First-principles data

## H-terminated Si(001)-(2×1), reaction GeH4(g) + H* → GeH3* + H2(g) (exchange with a surface group; the molecule's Ge atom gives one of its own H atoms to the leaving group, and takes the surface's) at a surface Ge atom next to Si, 2.36 nm² surface cell
r2SCAN+rVV10 results
new Ge-Ge bond length in the product: 2.41 angstrom
Ge-H bond length of the newly formed bond in the product: 1.53 angstrom